Computed values

| Formula | Symmetry | System | Theory | Remark | Result |
|---|---|---|---|---|---|
| HfZrO4 | Pc | Cr on Hf's site, polar orthorhombic phase, Hf and Zr in alternate (001) planes, charge -1, spin 3/2, about C1 symmetry, nucleus: O with 1 Cr at 2.10 Å, 2 Zr at 2.13 to 2.30 Å and 1 Hf at 2.24 Å, 2.1 Å from the atom with the most spin | r²SCAN on HSE06 geometries | the sign means little, as η is near 1 | ¹⁷O nuclear quadrupole coupling e²Qq/h 1.17 MHz |
| corundum (Al$_2$O$_3$) | - | Ga$_\text{Al}$-C$_\text{Al}$ pair, charge +3, spin 1, about C1 symmetry, nucleus: O with 4 Al at 1.87 to 2.07 Å, 2.44 Å from the atom with the most spin | r²SCAN on HSE06 geometries | the sign means little, as η is near 1 | ¹⁷O nuclear quadrupole coupling e²Qq/h 1.20 MHz |
| polar orthorhombic HfO$_2$ | #29 | Ta$_\text{Hf}$-La$_\text{Hf}$ pair, charge -3, spin 1/2, about C1 symmetry, nucleus: O with 1 Ta at 2.05 Å, 2 Hf at 2.07 Å and 1 La at 2.57 Å, 2.05 Å from the atom with the most spin | r²SCAN on HSE06 geometries | the electron may be partly the host's own; the sign means little, as η is near 1 | ¹⁷O nuclear quadrupole coupling e²Qq/h -1.29 MHz |
| HfO$_4$Si | #141 | N$_\text{O}$-F$_\text{O}$ pair, charge -1, spin 1/2, about Cs symmetry, nucleus: O with 1 Si at 1.65 Å and 2 Hf at 2.08 to 2.25 Å, 1.65 Å from the atom with the most spin, mean of 2 alike | DD-PBE0 on HSE06 geometries | this charge is never the stable one; the sign means little, as η is near 1 | ¹⁷O nuclear quadrupole coupling e²Qq/h 2.73 MHz |
| monoclinic O$_2$Zr | #14 | Co$_\text{Zr}$, charge +1, spin 2, about C1 symmetry, nucleus: O with 1 Co at 1.73 Å and 2 Zr at 2.25 to 2.26 Å, 1.73 Å from the atom with the most spin | r²SCAN on HSE06 geometries | a lower, rearranged state exists; the ground state is unsure | ¹⁷O nuclear quadrupole coupling e²Qq/h -3.46 MHz; Voronoi spin population of the atom 0.379 electrons |